First-principles data

formula & space group & theory & result \\
\hline
tetragonal Zr2Pt2Ag & No. 127 & r²SCAN & average net Bader charge per Zr atom 1.80 e; average net Bader charge per Pt atom -1.64 e; average net Bader charge per Ag atom -0.33 e \\
rhombohedral Nd6WO12 & No. 148 & r²SCAN & electron effective mass 9.70 m₀ \\